Calculated properties

PBE+D3(BJ) gives a neutral Ag-on-Bi antisite in AgBiS2 [R-3m] (28-atom cell, from the pure elements) (remark: doubtful: it includes the strain energy of another functional's geometry) an E_form of 1.79 eV.
PBE+D3(BJ) gives the neutral V_O defect (site 4 of 4) in MgZn5O6 [R3] (supercell size: 24 atoms, reference: pure elements) (remark: doubtful: it includes the strain energy of another functional's geometry) an E_form of 4.07 eV.
PET-MAD-S 1.6 (machine-learned potential) gives a neutral C vacancy in CSi7 [Amm2] (32-atom cell, C-rich) an E_form of 1.47 eV.
DFT (PBEsol) gives the neutral V_Hf defect in ordered Hf0.5Zr0.5C [R-3m] (supercell size: 32 atoms, reference: pure elements) an E_form of 9.98 eV.
DFT (PBEsol) predicts that the neutral V_As defect in a sheet of BAs (boron arsenide) (32-site supercell, μ_B at the B-rich limit) has an E_form of 6.70 eV.
DFT (PBEsol) gives the neutral V_Ge defect (site 8 of 8) in SiGe2 [P3m1] (36-site supercell, μ_Ge at the Ge-rich limit) (remark: doubtful) an E_form of 2.23 eV.
DFT (PBEsol) gives the neutral Sb_Ga defect (next to 4 Sb) in Ga3AsSb2 [I-4m2] (supercell size: 30 atoms, reference: pure elements) an E_form of 1.87 eV.
vdW-DF-C09 gives the neutral Si_Ta defect in TiTaSi4 [F222] (supercell size: 48 atoms, reference: pure elements) (remark: doubtful: it includes the strain energy of another functional's geometry) an E_form of 4.42 eV.
DFT (PBE) predicts that the neutral V_Te defect (site 1 of 3) in a sheet of ordered Bi2Se0.5Te2.5 (supercell size: 20 atoms, reference: pure elements) (remark: doubtful: it includes the strain energy of another functional's geometry) has an E_form of 1.47 eV.
DFT (r2SCAN) predicts that the neutral V_Ge defect (next to 3 Si and 1 Sn) in ordered Sn0.5Ge0.25Si0.25 [P3m1] (supercell size: 32 atoms, reference: pure elements) has an E_form of 1.96 eV.
rev-vdW-DF2 gives the neutral V_Ti defect in WTiSe2Te2 [P3m1] (supercell size: 24 atoms, reference: pure elements) an E_form of 3.16 eV.
DFT (LDA) gives the neutral O_i defect in K3ClI2 [C2/m] (+2.4% biaxial epitaxial strain on (11-20) (ordered-phase indexing), 24-atom simulation cell, elemental phases as reference) (remark: doubtful: it includes the strain energy of another functional's geometry) an E_form of 0.08 eV.
DFT (r2SCAN) gives the neutral Se_Sn defect (next to 4 S and 2 Se) in Zr2Sn2S5Se3 [Cm] (supercell size: 24 atoms, reference: pure elements) an E_form of 2.16 eV.
DFT (PBE) predicts that the neutral V_S defect in ordered PbS0.5Se0.5 [R-3m] (supercell size: 28 atoms, reference: pure elements) (remark: doubtful) has an E_form of 1.78 eV.
DFT (r2SCAN) gives the neutral V_Li defect (4-fold site) in LiH2N [C2] (supercell size: 32 atoms, reference: pure elements) (remark: doubtful: it includes the strain energy of another functional's geometry) an E_form of 4.00 eV.
rSCAN gives the neutral Si_C defect in SiC (silicon carbide) [R3m] (+2% biaxial (111) strain, 54-atom supercell, C-rich conditions) (remark: doubtful: it includes the strain energy of another functional's geometry) an E_form of 4.41 eV.
DFT (PBEsol) predicts that the neutral V_Al defect (site 2 of 2) in ordered Al0.5Ga0.5N [P3m1] (supercell size: 32 atoms, reference: pure elements) has an E_form of 9.36 eV.
PBE+D3 gives the neutral V_N defect (site 2 of 4) in GeSi2N4 [P2_1/m] (supercell size: 28 atoms, reference: pure elements) (remark: doubtful: it includes the strain energy of another functional's geometry) an E_form of 4.27 eV.
DFT (r2SCAN) predicts that the neutral Au_Sb defect in Y3Au3Sb4 [I-43d] (supercell size: 40 atoms, reference: pure elements) has an E_form of 1.26 eV.
DFT (r2SCAN) predicts that the neutral Lu_i defect in La3LuO6 [Cm] (supercell size: 30 atoms, reference: pure elements) (remark: doubtful: it includes the strain energy of another functional's geometry) has an E_form of 5.38 eV.
DFT (PBEsol) gives the neutral V_Ga defect in GaSb (gallium antimonide) [P3m1] (36-site supercell, μ_Ga at the Ga-rich limit) (remark: doubtful: it includes the strain energy of another functional's geometry) an E_form of 1.87 eV.
PET-OMat-S (machine-learned potential) gives a neutral Si vacancy (next to 2 Pd, 4 Pt and 2 Si) in Pt3PdGeSi3 [Pm] (32-atom cell, from the pure elements) an E_form of 1.22 eV.
SevenNet-0 (machine-learned potential) gives a neutral Zr vacancy (site 1 of 2) in Zr2GeSiO8 [I-4] (24-atom cell, from the pure elements) an E_form of 15.99 eV.
PET-OMAD-S+D3(BJ) (machine-learned potential) predicts that the neutral In_Al defect in InGa2AlO6 [R3] (supercell size: 40 atoms, reference: pure elements) has an E_form of 4.15 eV.
PET-OMat-S+D3(BJ) (machine-learned potential) predicts that a neutral Se-on-S antisite in In3GaSe3S [P3m1] (32-atom cell, from the pure elements) has an E_form of 0.22 eV.
LAK gives the neutral Mg_La defect (18-fold site) in Mg17La2 [P6_3/mmc] (38-site supercell, μ_La at the La-rich limit) (remark: doubtful: it includes the strain energy of another functional's geometry) an E_form of 2.28 eV.
PBE+D3(BJ) gives a neutral S interstitial in Sn2S3Se [P3m1] (under +1% of biaxial strain in the (0001) plane, 24-atom cell, from the pure elements) an E_form of 1.22 eV.
SevenNet-0+D3(BJ) (machine-learned potential) predicts that a neutral Ga vacancy in InGaAl2N4 [P-42m] (32-atom cell, from the pure elements) has an E_form of 7.46 eV.
MACE-MPA-0 (machine-learned potential) predicts that the neutral V_O defect (2-fold site) in BiSbO4 (bismuth antimonate) [Cmmm] (supercell size: 24 atoms, reference: pure elements) has an E_form of 2.57 eV.
PET-OMat-S (machine-learned potential) predicts that the neutral In_i defect in InGa6AlN8 [Pm] (supercell size: 32 atoms, reference: pure elements) has an E_form of 8.62 eV.
DFT (PBE) gives the neutral Si_Ta defect in Ta2NbSi6 [C222] (supercell size: 36 atoms, reference: pure elements) an E_form of 4.26 eV.
PBE+D3(BJ) gives the neutral Sb_Bi defect in BiSbSTe2 [R3m] (supercell size: 35 atoms, reference: pure elements) an E_form of 0.27 eV.